Calculated properties

RPBE on r2SCAN geometries gives a Pt$_\text{B}$ center in B2 Ti1 (P6/mmm, No. 191) (chemical potentials bounded by the elemental phases or spontaneous vacancy formation, competing compounds not considered) (remark: not checked against measurements; may not be converged with the cell's size) a dissolution energy of Pt from bulk Pt (Ti-rich) of 3.78 eV and a dissolution energy of Pt from bulk Pt (B-rich) of 5.33 eV.

B3LYP-D4/C-PCM gives the third intermediate in the aqueous cleavage of the Si-O bond of Si(OH)F2-OH by water (helped by H3PO4) (3 further explicit waters, etchant at 1 mol/L, associative path; at this point: adduct) an interatomic distance r(Si-O) for the bond to the departing group of 1.838 Å.

rev-vdW-DF2 predicts that an ordered monolayer of the sulfonic acid C8H18O3S (R-SO3H → RSO3* + ½ H2, R = octyl) on bare Pt(111) (4.28 molecules per nm², 2 per cell) (remark: this kind of calculation missed its lab check; such tilts were far too large; includes a rearrangement of the surface) has an average angle between the molecular tails and the surface normal of 40 °.

r2SCAN molecular dynamics predicts that a lattice Te atom given an initial recoil energy in Sb2 Te3 (tetradymite structure, PKA bonded to 3 Sb, 140-atom supercell at 0 K, r2SCAN+rVV10 lattice, recoil along [0.93 -1 0.07 -0.01], 36° from the nearest bond direction, impact parameter 1.8 Å with the Sb atom 2.4 Å ahead) (remark: not checked against measurements) has a stored energy E$_{stored}$ of the relaxed displacement damage from a primary knock-on atom of 8.29 eV of 3.39 eV.